First-principles data

Ga2O3 with an amorphous structure, O atom (neighbours Ga at 1.87 Å (which has 4 O), Ga at 1.93 Å (6 O), Ga at 1.94 Å (3 O); 2.72 Å from the defect) at an O vacancy with one H 3.0 Å away (charge -1; as H on metal; the missing O was bonded to 3 Ga; the metals nearest to the vacant site are Ga at 1.5 Å, Ga at 1.8 Å, Ga at 2.3 Å, Ga at 3.2 Å and Ga at 3.5 Å) by DFT (r2SCAN) (remark: such values missed their lab check; a learned potential made the glass; metals trap two of the electrons) => quadrupole coupling C_Q of ¹⁷O 6.41 MHz, field-gradient asymmetry η 0.28
Ca at the coincidence interface of Cu(111) with β-Si3N4(0001), one solute atom per 0.50 nm², matched at 9:1 surface cells, rotated by 0°, Si3N4 strained by -0.3% and -0.3% by DFT (r2SCAN) (remark: not checked against measurements; an idealized interface, with no sites tried inside the Si3N4; the conductor would break within itself first; the fracture surfaces are metastable) => free-surface segregation energy from a substitutional site in bulk Cu (negative if bound) (solute on the Cu fracture surface) -3.54 eV
titanium disilicide in Cmcm, rhenium incorporated on the silicon sublattice, most stable of the symmetry-inequivalent sites by PBEsol on r²SCAN geometries (remark: not checked against measurements) => solution energy (against bulk Re and bulk Si) 1.48 eV
the reaction Ru(cymene)(chd)* → Ru(cyclo[C(C(CH3)2)CHCHC(CH3)CHCH])(chd)* + H* on Ru(0001) precovered with 5.7 CO per nm², 1.59 nm² cell, chd: 1,3-cyclohexadiene, cymene: p-cymene by harmonic transition-state theory on optB88-vdW//rev-vdW-DF2 (remark: the same calculation in rev-vdW-DF2 missed its lab check on clean surfaces' barriers; any barrier to entering the layer is left out; may be too fast, as any rise to the separated fragments isn't counted) => log10 of the reaction probability per collision from the gas (300 °C, if the layer doesn't block it) 0.0
Ag on Zr's site in amorphous Ru50Zr50, mean over sites by RPBE on r²SCAN geometries (remark: not checked against measurements; a learned potential made the glass; only 1 site gave a value) => substitution energy (against bulk Ag and bulk Zr) 1.72 eV
one F atom on free-standing graphene with a trivacancy by RPBE-D3(0) on r²SCAN+rVV10 geometries (remark: r2SCAN+rVV10 missed the one such barrier measured; partly strain, at r2SCAN+rVV10's lattice constant) => energy relative to the free atom (at the transition state for passing through) -4.53 eV, energy relative to ½ F2 (at the transition state for passing through) -3.56 eV, energy relative to an adatom on the pristine sheet (at the transition state for passing through) -3.00 eV
disilicon dinitride oxide in Cmc21, cobalt incorporated on the silicon sublattice, charge +1, spin 3, about C1 symmetry, nucleus: Si with 1 O at 1.61 Å and 3 N at 1.71 to 1.76 Å, 3.22 Å from the atom with the most spin, mean of 2 alike by PBEsol on HSE06 geometries (remark: not a gapped ground state in this method; the isotropic part lacks core polarization) => isotropic ²⁹Si hyperfine coupling a 1.61 MHz, axial ²⁹Si hyperfine coupling b (A∥ = a + 2b) -0.43 MHz
individual Mg adatom at the Hf(0001) B-step with triangular microfacets by transition-state theory on r²SCAN+rVV10 with PBEsol's prefactor (remark: this method missed its lab check on barriers; the slab's magnetism may be an artefact; only a scale, as the barrier is under 3 kT) => rate per path of hopping on the terrace (400 °C) 2.7e+11 s⁻¹
amorphous SiO2 with 4.1 OH per nm², band of the O-H stretch of hydrogen-bonded OH bonded to Hf and Si (one mode per cell) at the reacting site before the step O-H* + O-Hf(OH)3* → (O)2Hf(OH)2* + H2O (earlier: HfCl4 binds at O-H and loses Cl as HCl, then H2O replaces the grafted group's Cl with OH, releasing HCl (three times)), 1.5 nm² cell by DFT (PBEsol) (remark: one small patch, and a learned potential made the glass) => mean length of the stretching bonds 0.994 Å
amorphous In-Ga-Zn-O (In:Ga:Zn = 2:3:1), O atom (bonded to 1 In and 2 Ga; 2.68 Å from the defect) at an O vacancy with one H 3.0 Å away (charge -1; as H on metal; the missing O was bonded to 2 Ga and 1 Zn; the metals nearest to the vacant site are Zn at 1.8 Å, In at 2.0 Å, In at 2.5 Å, Ga at 3.3 Å and Ga at 3.5 Å) by DFT (r2SCAN) (remark: such values missed their lab check; a learned potential made the glass; metals trap two of the electrons, and in HSE06 such forms are almost never as stable as charge +1; includes a lasting rearrangement of the glass) => quadrupole coupling C_Q of ¹⁷O 5.26 MHz, field-gradient asymmetry η 0.74
zinc oxide, tellurium incorporated on the oxygen sublattice, charge +1, spin 1/2, about C1 symmetry, nucleus: Zn with 3 O at 1.94 to 1.95 Å and 1 Te at 2.64 Å, 2.64 Å from the atom with the most spin by hybrid DFT (HSE06) (remark: the isotropic part lacks core polarization) => isotropic ⁶⁷Zn hyperfine coupling a -34.0 MHz, axial ⁶⁷Zn hyperfine coupling b (A∥ = a + 2b) 6.25 MHz
reaction Pt(acac)2(g) + 2 Al(CH3)3(g) → Pt(s) + 2 Al(acac)(CH3)2(g) + 1/2 C2H4(g) + CH4(g), acac: acetylacetonate by r²SCAN+rVV10//rev-vdW-DF2 (remark: this method missed its lab check, putting depositions too far uphill) => electronic reaction energy -6.05 eV, reaction free energy with each gas at 1 bar (200 °C) -6.07 eV, reaction free energy with each gas at 1 bar (300 °C) -6.09 eV, reaction free energy with each gas at 1 bar (400 °C) -6.10 eV
solid Se2Cl2, molecular crystal, space group P21/c, 4 formula units per primitive cell by rev-vdW-DF2 (remark: the crystal's bond lengths may be wrong, to judge by measurements) => mean Se-Cl bond length 2.305 Å, mean Se-Se bond length 2.251 Å, shortest intermolecular Se-Cl contact 3.02 Å, shortest intermolecular Cl-Cl contact 3.43 Å, shortest intermolecular Se-Se contact 3.70 Å
aluminum nitride, complex of germanium incorporated on the aluminum sublattice and zirconium incorporated on the aluminum sublattice, charge -1, spin 1/2, about Cs symmetry, nucleus: N with 3 Al at 1.88 to 1.90 Å and 1 Ge at 1.98 Å, 4.09 Å from the atom with the most spin, mean of 2 alike by PBEsol on HSE06 geometries => isotropic ¹⁴N hyperfine coupling a 11.6 MHz, axial ¹⁴N hyperfine coupling b (A∥ = a + 2b) 1.16 MHz, quadrupole coupling eQVzz/h of ¹⁴N 1.38 MHz, net spin on the atom (in its Voronoi cell) 0.025 electrons
gallium on the silicon site near the interface of SiO2 on polar-face Al0.25Ga0.75N, 6.0 Å on the a-SiO2 side of interface 1, Al0.25Ga0.75N(0001) metal face, site bonded to 4 O atoms by TASK (remark: one site in one model; one charge is only metastable; includes a wider rearrangement of the stack; the same calculation in HSE06 missed its lab check) => transition level above valence band of Al0.25Ga0.75N (0/-1) -0.03 eV
HfSiO4 in I41/amd, P on Si's site, charge -1 by DFT (r2SCAN) (remark: such values missed their lab check) => initial-state O 1s binding-energy shift from the perfect crystal (mean over 2 atoms 1.5 Å from the defect's centre, the lower in value of 2 sorts there) 0.22 eV, initial-state O 1s binding-energy shift from the perfect crystal (one atom 1.5 Å from the defect's centre, the higher in value of 2 sorts there) 0.38 eV, initial-state O 1s binding-energy shift from the perfect crystal (one atom 2.3 Å from the defect's centre) -2.09 eV, initial-state O 1s binding-energy shift from the perfect crystal (one atom 3.0 Å from the defect's centre) -0.41 eV, initial-state O 1s binding-energy shift from the perfect crystal (mean over 2 atoms 3.2 Å from the defect's centre) -0.50 eV, initial-state O 1s binding-energy shift from the perfect crystal (one atom 3.4 Å from the defect's centre) -0.18 eV
interstitial O2 in amorphous Ga-Zn-O (Ga:Zn = 5:1), next to a void, where at charge 0 it settles as molecular O2 in the triplet state, both O atoms lacking bonds to metal cations by HISS (remark: a learned potential made the glass; not checked against measurements, and a related check on crystals missed; one site in one model) => transition level below conduction band (0/-2) 1.35 eV, transition level below conduction band (0/-1) 1.39 eV, transition level below conduction band (-1/-2) 1.31 eV
amorphous In-Ga-Zn-O (In:Ga:Zn = 1:4:1), O atom (bonded to 1 In and 2 Ga; 3.03 Å from the defect) at an O vacancy (charge 0; the missing O was bonded to 1 Ga and 2 Zn; nearest metals Zn at 1.5 Å, Ga at 1.7 Å, Zn at 1.9 Å, Ga at 3.2 Å and In at 3.6 Å) by DFT (r2SCAN) (remark: not checked against measurements; a learned potential made the glass; includes a lasting rearrangement of the glass; with the core hole its sign may differ) => initial-state O 1s binding-energy shift (relative to its element's mean in the defect-free film) 0.10 eV, initial-state O 1s binding-energy shift (relative to the same atom without the defect) 0.00 eV
hydroxylated monoclinic HfO2(001), with 7.6 bridging OH per nm², then modified (OH replaced by F: 5.7 per nm²), recoil ejection of HfF from the surface, Hf at z_top − 1.16 Å (z_top = highest atom), HfF kicked as one unit along the outward normal with its shared ligands, bonded to the surface via 4 Hf-O, 1 Hf-F and 1 F-Hf, A = 1.06 nm², T = 0 K by DFT (r2SCAN) => mean length of its Hf-O bonds to the surface (before the kick) 2.05 Å, length of its Hf-F bond to the surface (before the kick) 2.12 Å, length of its F-Hf bond to the surface (before the kick) 2.17 Å, Hf-F bond length within the group (before the kick) 2.10 Å, total Bader charge of the group (before the kick) 1.87 e, Bader charge of the kicked Hf (before the kick) 2.62 e
fluorinated (111)-oriented slab of bixbyite In2O3 with 3.4 × 10¹⁴ fluorine atoms per cm², reaction In* + 3 F* + 3 Hdmae(g) → In vacancy + In(dmae)3(g) + 3 HF(g) (dmae = 2-dimethylaminoethoxide) at a top In atom (originally bonded to 3 O and 3 F), 1.78 nm² surface cell by RPBE//r²SCAN+rVV10 (remark: r2SCAN+rVV10 missed its lab check on which materials etch) => overall reaction energy per atom removed 4.48 eV
clean (10-10) face of GaN, reaction AlCl3(g) → AlCl2* + Cl* (dissociative adsorption; AlCl2 goes to the N atom and Cl to the Ga atom) at two top atoms that face each other across a trough (bare Ga and bare N), 1.32 nm² surface cell by r²SCAN+rVV10 (remark: this method missed its lab check on barriers) => activation barrier (from the adsorbed state) 0.26 eV, transition-state energy (relative to the separated reactants) -3.17 eV, reverse barrier (from an intermediate) 0.15 eV
reaction ScCp2Cl* → Sc(cyclo[CCHCHCHCH])CpCl* + H* on Al/Sc-terminated Al3Sc(111) precovered with 6.9 CH3 per nm², surface cell area 2.03 nm² by rev-vdW-DF2 (remark: this method missed its lab check on clean surfaces' barriers; the barrier may be far too high, as the path may not begin at the reactant's lowest pose; the surface itself rearranges; the layer rearranges into a higher form than its reference, and a lower one may exist) => activation barrier from the adsorbed reactant 1.84 eV, energy of the transition state relative to the gas-phase reactant 1.06 eV
a Si dangling bond (backed by three Si) near the interface of SiO2 on Si(001), 0.7 Å into the Si from interface 2, total charge 0, reaction: Si• + H2 → Si-H + H by r²SCAN+rVV10 (remark: one path at one site in one model; an end point may not be fully relaxed; the same calculation in HSE06 missed its lab check) => reaction energy from separated reactants to separated products 1.22 eV
amorphous In-Ga-Zn-O (In:Ga:Zn = 3:1:1), O atom (bonded to 1 In, 1 Ga and 1 Zn at 1.82 to 2.09 Å) (the higher in coupling of 2 such), non-defective cell, melt-quench realization 8 by HSE06 on r²SCAN geometries (remark: such values missed their lab check; a learned potential made the glass) => quadrupole coupling C_Q of ¹⁷O 4.94 MHz
Si on Ti's site in a stack of amorphous Al2O3 between TiN(001) electrodes with 5.2 more O per nm², 1.0 Å from the electrode's outer plane at interface 1, at a site bonded to 5 N + 1 O, 8.6×10¹³ per cm² by DFT (r2SCAN) (remark: one site in one model; the defect moves or rebonds away from this site; not checked against measurements) => formation energy at the electrode's Fermi level (against Si and hcp Ti) 3.12 eV
gas-phase reaction ReF6 + H2O2 → Re(OOH)F5 + HF by CCSD(T)//ωB97X-D3(BJ) (remark: the same calculation in ωB97M-V missed its lab check on transition metals' reaction enthalpies; strong spin-orbit coupling is left out) => reaction enthalpy at 298 K -35.5 kJ/mol
amorphous In-Ga-Zn oxide (In:Ga:Zn = 5:1:3), O atom (neighbours In at 2.06 Å (which has 4 O), In at 2.21 Å (6 O), In at 2.24 Å (5 O), In at 2.25 Å (6 O); 2.52 Å from the defect) at an O vacancy (charge +2; the missing O was bonded to 3 In and 1 Zn; nearest metals Zn at 2.2 Å, In at 2.4 Å, In at 2.5 Å, In at 2.6 Å and In at 3.0 Å), 1 eV broadening, energy scale calibrated to ZnO's measured peak by r²SCAN with a full core hole (remark: not checked against measurements; a learned potential made the glass) => peak cross-section of the O K-edge absorption (1st of 4 peaks) 0.98 Mb, peak cross-section of the O K-edge absorption (2nd of 4 peaks) 0.92 Mb, peak cross-section of the O K-edge absorption (3rd of 4 peaks) 0.58 Mb, peak cross-section of the O K-edge absorption (4th of 4 peaks) 0.46 Mb
non-crystalline In-Zn oxide of metal composition In:Zn = 1:1, O atom (neighbours Zn at 2.04 Å (which has 4 O), Zn at 2.05 Å (4 O), Zn at 2.07 Å (4 O), In at 2.07 Å (4 O); 2.31 Å from the defect) at an O vacancy (charge +2; the missing O was bonded to 2 In and 2 Zn; nearest metals In at 2.1 Å, In at 2.2 Å, Zn at 2.4 Å, Zn at 2.7 Å and Zn at 3.3 Å) by HSE06 ΔSCF on r²SCAN geometries (remark: not checked against measurements; a learned potential made the glass; without the cell's charged background, about 0.2 eV higher per unit of positive charge) => core-level O 1s binding-energy shift (relative to its element's mean in the defect-free film) 0.49 eV
clean TiN(100) surface, ordered monolayer of the amine C10H6F17N (R-NH2 → RNH2*, R = 1H,1H,2H,2H-perfluorodecyl) by r²SCAN+rVV10 on rev-vdW-DF2 geometries (remark: this kind of calculation missed its lab check) => packing density with the lowest energy per molecule (out of 2.8, 3.2 and 3.74) 3.20 molecules/nm²
Ir(acac)3* + H* → Ir(acac)2* + Hacac* on Ir(100), Hacac: acetylacetone (enol), acac: acetylacetonate by harmonic transition-state theory on optB88-vdW//rev-vdW-DF2 (remark: the same calculation in rev-vdW-DF2 missed its lab check on barriers; only an estimate, as no saddle converged) => log10 of the forward rate constant in s⁻¹ (200 °C, per site at unit coverages) -11.0, log10 of the forward rate constant in s⁻¹ (300 °C, per site at unit coverages) -6.6, log10 of the forward rate constant in s⁻¹ (400 °C, per site at unit coverages) -3.6, log10 of the backward rate constant in s⁻¹ (300 °C, per site at unit coverages) -22.8
4H-SiC slab with SiO2-covered polar surfaces, Si atom (bonded to 1 O at 1.66 Å and 2 C at 1.88 Å; 1.8 Å from the defect's centre; 0.9 Å into the 4H-SiC from the interface at the Si face (0001) of 4H-SiC) at a C vacancy (charge 0; 1.3 Å into the 4H-SiC from the interface at the Si face (0001) of 4H-SiC) in a stack by hybrid DFT (HSE06) (remark: one small model of the interface; atoms move off their sites) => intrinsic-atomic-orbital (IAO) charge of Si (ground state) 1.05 e
clean Si(100)-p(2×2) with buckled dimers, band of the rock of CH2 bonded to C and N (mixed with the rock of CH3 bonded to C; 4 modes per cell) at the reacting site after the step Hf(NEtMe)4 → Hf(NEtMe)3* + NEtMe*, cell area 1.2 nm² by rev-vdW-DF2 (remark: not checked against measurements; the product may have lower forms) => infrared intensity (per cell, field normal to the surface) 2.0 km/mol